Computed values

Compound, Case, Method, Result
second intermediate in the aqueous cleavage of the Ge-Cl bond of Ge(OH)3-Cl by HF, "3 further explicit waters, etchant at 1 mol/L, associative path; at this point: adduct", B3LYP-D4/C-PCM, "interatomic distance r(Ge-Cl) for the bond to the departing group 2.193 Å; internuclear separation R(Ge–F) of the new bond 1.842 Å; ∠(new bond, bond to LG) 92 degrees"
gaseous GeCl3I, -, PBE0-D3(BJ), "Ge-Cl bond length (central atom to ligand) 2.122 Å; Ge-I bond length (central atom to ligand) 2.476 Å; intrinsic atomic orbital partial charge on the central germanium 0.86 e; q_Bader(Ge), central atom 1.74 e"
gaseous GeCl(OH)2⁺, "singlet, cation of: chlorodihydroxogermanium", ωB97X-D3(BJ), R_Ge–Cl 2.034 Å; center–ligand internuclear distance R(Ge–O) 1.693 Å; smallest Cl–Ge–O valence angle 118 degrees; widest angle at germanium between Ge–Cl and Ge–O bonds 125 degrees; O–Ge–O angle 117 degrees
gaseous GeCl(NMe2)⁺, "doublet, cation of: chloro(dimethylamido)germanium", ωB97X-D3(BJ), R_Ge–Cl 2.120 Å; R_Ge–N 2.061 Å; ∠Cl–Ge–N 94 degrees
entrance-channel complex of the gas-phase GeCl2 + H → GeCl + HCl abstraction, doublet, ωB97X-D3(BJ), scissile Ge–Cl bond distance 2.14 Å; germanium-chlorine bond order from Mayer analysis for the bond that the reaction breaks 1.08; r(H–Cl) for the bond made in the reaction 3.00 Å; Mayer bond order of the H–Cl bond formed in the reaction 0.02